Calculated properties

Crystal & Symmetry & System & Functional & Surface energy per unit area [J/m²] \\
\hline
(013) orthorhombic Ca2PdZn2 surface & Immm & - & r2SCAN & 0.77 \\
(100) orthorhombic As3In5Se3 surface & Pmm2 & - & r2SCAN+rVV10 & 0.60 \\
ZrZn & Pm-3m & (310) surface & r2SCAN & 2.02 \\
(100) tetragonal In5Li2 surface & P4/mbm & - & r2SCAN & 0.54 \\